DFT results

DFT (r2SCAN) gives the 193Ir Mössbauer spectrum of Hf₂V₃Ir [R-3m] an isomer shift against Ir metal (Ir) of 2.31 mm/s.
r²SCAN+U predicts that SrLaCoMnO₆ [Cm] has a density of 6.32 g/cm³.
r²SCAN+rVV10 gives BaSCl [Immm] an electron density of states mass of 2.6 m_e, an effective density of conduction states at 300 K of 1.1e+20 per cm³, a distance to the next conduction band of 0.29 eV, a hole mass of 2.5 m_e, a hole density of states mass of 4.9 m_e and an effective density of valence states at 300 K of 2.7e+20 per cm³.
hybrid DFT (HSE06) predicts that CaBeB₂O₅ [P2₁/c] has a theoretical least direct gap of 7.69 eV and a theoretical band gap with spin-orbit coupling of 7.61 eV.
DFT (r2SCAN) gives TiVCP [P6₃mc] an interband ε2 (0.5 eV) of 64, an interband ε2 (0.75 eV) of 52, an interband ε2 (1 eV) of 43, an interband ε2 (1.25 eV) of 33, an interband ε2 (1.5 eV) of 26 and an interband ε2 (2 eV) of 21.
DFT (r2SCAN) gives ZrRhCuSi₂ [I-4m2] a volume of 14.7 Å³ per atom.
DFT (r2SCAN) gives Cs2RbHgH5 [I4/mcm] a field gradient Vzz (Cs) of -4.90 ×10²¹ V/m², a field gradient's asymmetry (Cs) of 0.73, a quadrupole coupling size (Cs) of 0.406 MHz, a highest NQR line (Cs) of 0.082 MHz, a field gradient Vzz (Rb) of -1.96 ×10²¹ V/m² and a field gradient's asymmetry (Rb) of 0.00.
DFT (r2SCAN) predicts that Sc6Mg2O [Fm-3m] has an electrons per atom (filled shells, Sc 3d) of 1.9, a band centre from the Fermi level (filled shells, Sc 3d) of -0.95 eV, an electrons per atom (filled shells, O 2p) of 5.0 and a band centre from the Fermi level (filled shells, O 2p) of -6.77 eV.
DFT (r2SCAN) predicts that Ca₂Pd₆GeB [R-3m] has a formation energy of -0.65 eV per atom.
hybrid DFT (HSE06) gives ScIn₂NpO₈ [Cmmm] a theoretical band gap of 2.24 eV.
DFT (r2SCAN) gives SrCu₄Au₃O₁₂ [Im-3] an elastic constant (C11) of 282 GPa, an elastic constant (C12) of 133 GPa and an elastic constant (C44) of 91.1 GPa.
DFT (r2SCAN) predicts that V₂Ni₄Pt₃ [P-1] has a states at Fermi level with spin-orbit coupling of 1.00 per eV per atom and a cohesive energy with spin-orbit coupling of 5.08 eV/atom.
DFT (r2SCAN) gives Ni₂RhCu [P4/mmm] a field gradient Vzz (Cu) of 0.72 ×10²¹ V/m², a field gradient's asymmetry (Cu) of 0.00, a quadrupole coupling size (Cu) of 3.83 MHz and a highest NQR line (Cu) of 1.92 MHz.
r²SCAN+rVV10 gives Cu₄GaTe₅ [R3m] a unscreened plasma energy of free electrons of 3.64 eV, a least unscreened plasma energy over polarisations of 2.05 eV, a lowest plasmon of 15.35 eV, a sunlight absorbed by an opaque piece of 52 %, a daylight through a 10 nm film of 73 % and a width of hyperbolic range of 0.00 eV.
DFT (r2SCAN) predicts that Pd₃SbAs [C2/m] has a volume of 18.1 Å³ per atom.
hybrid DFT (HSE06) gives RbBa₂BiO₅ [Immm] a theoretical band gap of 2.90 eV.